{"formula": "HfSSe", "sg": "P3m1", "case": "ultrathin sheet, 1 ML", "xc": "PBE0@PBE", "remark": "doubtful: the k-mesh, or the interpolation on it, may be too coarse", "ionization potential [eV]": 6.52}
{"formula": "Cs2RbI3", "sg": "I4/mmm", "case": "(110) surface, 15.1 Å film", "xc": "PBEsol", "ionization potential [eV]": 5.51}